DFT results

Formula & Space group & System & Theory & Remark & Result \\
\hline
beta-Ga2O3 & C2/m & Nb on Ga's site, charge +1, spin 1/2, on the Ga site with 6 O at a mean 2.00 Å, about Cs symmetry, nucleus: O with 2 Ga at 1.85 to 1.97 Å and 1 Nb at 2.00 Å, 2.0 Å from the atom with the most spin, mean of 2 alike & r2SCAN on HSE06 geometries & in a test radical the isotropic part was over 25% off the all-electron value & isotropic ¹⁷O HFCC -0.67 MHz; anisotropic ¹⁷O hyperfine coupling constant b (A∥ = a + 2b) -4.29 MHz \\
wurtzite ZnO & - & substitutional Pd on the Zn site (Pd_Zn), charge 0, spin 1, about Cs symmetry, nucleus: O with 3 Zn at 1.97 Å and 1 Pd at 2.14 Å, 2.14 Å from the atom with the most spin, mean of 2 alike & r2SCAN on HSE06 geometries & in a test radical the isotropic part was over 25% off the all-electron value & isotropic ¹⁷O HFCC -38.5 MHz; anisotropic ¹⁷O hyperfine coupling constant b (A∥ = a + 2b) -13.8 MHz \\
α-Al₂O₃ & - & substitutional La on the Al site adjacent to H at an interstitial site (La_Al–Hᵢ), charge 0, spin 1/2, about C1 symmetry, nucleus: O with 4 Al at 1.88 to 2.02 Å and 1 H at 2.00 Å, 2.0 Å from the atom with the most spin & r2SCAN on HSE06 geometries & this charge is never the stable one; in a test radical the isotropic part was over 25% off the all-electron value & isotropic ¹⁷O HFCC -48.7 MHz; anisotropic ¹⁷O hyperfine coupling constant b (A∥ = a + 2b) -10.5 MHz \\
MgO & Fm-3m & F on O's site next to Ti on Mg's site, charge 0, spin 3/2, about Cs symmetry, nucleus: O with 5 Mg at 2.05 to 2.11 Å and 1 Ti at 2.23 Å, 2.23 Å from the atom with the most spin & PBEsol on HSE06 geometries & - & isotropic ¹⁷O HFCC -5.20 MHz; anisotropic ¹⁷O hyperfine coupling constant b (A∥ = a + 2b) 0.80 MHz; ¹⁷O NQCC -0.54 MHz; atomic spin population (Voronoi partitioning) 0.045 electrons \\
monoclinic HfO2 & P21/c & In on Hf's site next to Sn on Hf's site, charge 0, spin 1/2, about C1 symmetry, nucleus: O with 3 Hf at 2.03 to 2.16 Å, 2.77 Å from the atom with the most spin & HSE06 hybrid DFT & a lower, rearranged state exists & isotropic ¹⁷O HFCC -8.26 MHz; anisotropic ¹⁷O hyperfine coupling constant b (A∥ = a + 2b) -8.95 MHz; ¹⁷O NQCC -1.23 MHz; asymmetry of the EFG tensor 0.54; atomic spin population (Voronoi partitioning) 0.050 electrons; s-orbital spin population in the atom's PAW sphere 0.001 electrons \\
α-quartz SiO₂ & - & substitutional Zr on the Si site adjacent to Na at an interstitial site (Zr_Si–Naᵢ), charge 0, spin 1/2, about C1 symmetry, nucleus: O with 2 Si at 1.62 Å, 3.03 Å from the atom with the most spin & DD-PBE0 on HSE06 geometries & this charge is never the stable one & isotropic ¹⁷O HFCC -14.7 MHz; anisotropic ¹⁷O hyperfine coupling constant b (A∥ = a + 2b) -0.78 MHz; ¹⁷O NQCC -5.26 MHz; atomic spin population (Voronoi partitioning) 0.027 electrons \\
rutile SnO$_2$ & - & Re incorporated on the Sn sublattice, charge +2, spin 1/2, about D2h symmetry, nucleus: O with 1 Re at 1.90 Å and 2 Sn at 2.21 Å, 1.9 Å from the atom with the most spin, mean of 2 alike & r2SCAN on HSE06 geometries & in a test radical the isotropic part was over 25% off the all-electron value & isotropic ¹⁷O HFCC 1.03 MHz; anisotropic ¹⁷O hyperfine coupling constant b (A∥ = a + 2b) 1.92 MHz \\
baddeleyite (ZrO₂) & - & substitutional Os on the Zr site (Os_Zr), charge +2, spin 1, about C1 symmetry, nucleus: O with 1 Os at 2.02 Å and 3 Zr at 2.24 to 2.39 Å, 2.02 Å from the atom with the most spin & DD-PBE0 on HSE06 geometries & - & isotropic ¹⁷O HFCC -4.21 MHz; anisotropic ¹⁷O hyperfine coupling constant b (A∥ = a + 2b) -4.84 MHz; ¹⁷O NQCC -5.56 MHz; atomic spin population (Voronoi partitioning) 0.090 electrons \\
hafnon (HfSiO₄) & - & substitutional La on the Hf site adjacent to substitutional P on the Si site (La_Hf–P_Si), charge +1, spin 1/2, about C2v symmetry, nucleus: O with 1 Si at 1.62 Å, 1 Hf at 2.20 Å and 1 La at 2.29 Å, 2.64 Å from the atom with the most spin, mean of 2 alike & DD-PBE0 on HSE06 geometries & - & isotropic ¹⁷O HFCC -19.0 MHz; anisotropic ¹⁷O hyperfine coupling constant b (A∥ = a + 2b) -28.2 MHz; ¹⁷O NQCC 4.13 MHz; atomic spin population (Voronoi partitioning) 0.166 electrons \\
ZnGaInO₄ & P2/m & Zn on the Ga site adjacent to an O monovacancy (Zn_Ga–V_O), Ga and Zn ordered in rows, charge 0, spin 1/2, on the O site with 2 Ga and 2 Zn at a mean 1.99 Å, about Cs symmetry, nucleus: O with 2 Ga at 1.87 to 1.95 Å and 2 Zn at 2.05 to 2.21 Å, 2.21 Å from the atom with the most spin, mean of 2 alike & DD-PBE0 on HSE06 geometries & this charge is never the stable one & isotropic ¹⁷O HFCC -57.5 MHz; anisotropic ¹⁷O hyperfine coupling constant b (A∥ = a + 2b) -5.39 MHz; atomic spin population (Voronoi partitioning) 0.042 electrons \\
HfZrO4 & Pc & Ga on Hf's site next to a vacancy of O, polar orthorhombic phase, Hf and Zr in alternate (001) planes, charge +2, spin 1/2, on the O site with 2 Hf and 1 Zr at a mean 2.11 Å, about C1 symmetry, nucleus: O with 1 Hf at 2.07 Å, 2 Zr at 2.07 to 2.19 Å and 1 Ga at 2.37 Å, 2.71 Å from the atom with the most spin & DD-PBE0 on HSE06 geometries & - & isotropic ¹⁷O HFCC -8.12 MHz; anisotropic ¹⁷O hyperfine coupling constant b (A∥ = a + 2b) -6.39 MHz; ¹⁷O NQCC -1.62 MHz; atomic spin population (Voronoi partitioning) 0.035 electrons \\
ZrSiO4 & I41/amd & P on Si's site next to a vacancy of Zr, charge 0, spin 1/2, about C1 symmetry, nucleus: O with 1 Si at 1.70 Å and 1 Zr at 2.38 Å, with the most spin & r2SCAN on HSE06 geometries & this charge is never the stable one; in a test radical the isotropic part was over 25% off the all-electron value & isotropic ¹⁷O HFCC -89.6 MHz; anisotropic ¹⁷O hyperfine coupling constant b (A∥ = a + 2b) -123 MHz \\
hexagonal La₂O₃ & P3̄m1 & substitutional Ni on the La site (Ni_La), charge -2, spin 1/2, about C1 symmetry, nucleus: O with 1 Ni at 2.10 Å and 5 La at 2.58 to 2.84 Å, 2.1 Å from the atom with the most spin & r2SCAN on HSE06 geometries & in a test radical the isotropic part was over 25% off the all-electron value & isotropic ¹⁷O HFCC -33.0 MHz; anisotropic ¹⁷O hyperfine coupling constant b (A∥ = a + 2b) -10.6 MHz \\
rutile GeO2 & P42/mnm & Fe on Ge's site, charge -1, spin 5/2, about D2h symmetry, nucleus: O with 3 Ge at 1.87 to 1.90 Å, 4.44 Å from the atom with the most spin, mean of 8 alike & HSE06 hybrid DFT & - & isotropic ¹⁷O HFCC -0.38 MHz; anisotropic ¹⁷O hyperfine coupling constant b (A∥ = a + 2b) -0.23 MHz; ¹⁷O NQCC 8.07 MHz; asymmetry of the EFG tensor 0.13; atomic spin population (Voronoi partitioning) 0.003 electrons; p-projected spin magnetization within the atom's PAW sphere 0.003 electrons \\
cubic Y₂O₃ & - & substitutional Ca on the Y site adjacent to substitutional F on the O site (Ca_Y–F_O), charge +1, spin 1/2, on the Y site with 6 O at a mean 2.28 Å, about C1 symmetry, nucleus: O with 4 Y at 2.22 to 2.38 Å, 2.97 Å from the atom with the most spin & HSE06 hybrid DFT & - & isotropic ¹⁷O HFCC -7.74 MHz; anisotropic ¹⁷O hyperfine coupling constant b (A∥ = a + 2b) -8.39 MHz; ¹⁷O NQCC 1.08 MHz; asymmetry of the EFG tensor 0.64; atomic spin population (Voronoi partitioning) 0.047 electrons; s-orbital spin population in the atom's PAW sphere 0.001 electrons \\